orthorhombic TaPt (space group Cmcm) / PET-OMat-S (machine-learned potential) (remark: without LO-TO splitting) / highest zone-center phonon 176 cm-1
trigonal NbBrCl (space group P3m1) / r2SCAN+D3(BJ) (remark: doubtful: the cells may be in different spin or electronic states, so their differences needn't come from the stated change; without LO-TO splitting) / highest zone-center phonon 306 cm-1
trigonal RbHgScF6 (space group P312), under uniaxial strain of -2.4% in the [11-20] direction / DFT (PBEsol) (remark: without LO-TO splitting) / highest zone-center phonon 471 cm-1
rhombohedral Ba2PtGa (space group R3m) / DFT (r2SCAN) (remark: without LO-TO splitting) / highest zone-center phonon 166 cm-1